First-principles data

CGe₁₂Si₃ (P3m1) by LDA -> cell volume per atom 20.0 Å³ per atom
MgCdZn₂Se₂S₂ (C2), -0.75% (001) biaxial strain by HSE06 -> cell volume per atom 23.4 Å³ per atom
Sr₅SSe₄ (I4/mmm) by MACE-MPA-0 (machine-learned potential) -> formation enthalpy -2.09 eV/atom
TlHGeF₆ (P1) by GGA-PBEsol -> G_Hill 4.61 GPa, Young's modulus (Voigt–Reuss–Hill average) 12.28 GPa, VRH Poisson's ratio 0.331, isotropic aggregate VP 1.993 km/s, S-wave velocity of the polycrystalline material 1.001 km/s, Debye temperature (elastic) 133.4 K